{"formula": "atom of tungsten replacing aluminum at the coincidence interface joining the (110) face of NiAl to the (0001) face of ruthenium", "case": "areal solute density 1/0.93 nm⁻², commensurate 8:15 surface cells, θ = 30°, ε(Ru) = -0.2%, -2.2%", "xc": "r2SCAN", "remark": "not checked against measurements; an idealized interface, with no sites tried inside the Ru; the conductor would break within itself first", "free-surface segregation energy from a substitutional site in bulk NiAl (negative if bound), solute on the NiAl fracture surface [eV]": -0.33}
{"formula": "ruthenium substituting for aluminum at the coincidence interface of NiAl(110) with body-centered cubic tantalum (110)", "case": "areal solute density 1/0.70 nm⁻², commensurate 2:3 surface cells, θ = 0°, ε(Ta) = 0.1%, 0.1%", "xc": "r2SCAN", "remark": "not checked against measurements; an idealized interface, with no sites tried inside the Ta; the conductor would break within itself first", "free-surface segregation energy from a substitutional site in bulk NiAl (negative if bound), solute on the NiAl fracture surface [eV]": -0.07}